DFT (r2SCAN) predicts that SnNiLaH$_{2}$ in No. 194 has an electronic density of states near the Fermi level (within about 0.2 eV) of 0.330 states/eV per atom.